DFT results

We ran HSEsol on the Bi_Sn defect (site 2 of 2) in rhombohedral tin telluride Sn3Te4 (R-3m) (1 of 12 replaced) and found that its average DOS within approximately ±0.4 eV of the Fermi level is 0.425 states/eV per atom.

We ran r2SCAN+SOC on the (010) surface of Ti5Nb (Amm2) (9.8 Å film) and found that its average DOS within approximately ±0.2 eV of the Fermi level is 1.267 states/eV per atom.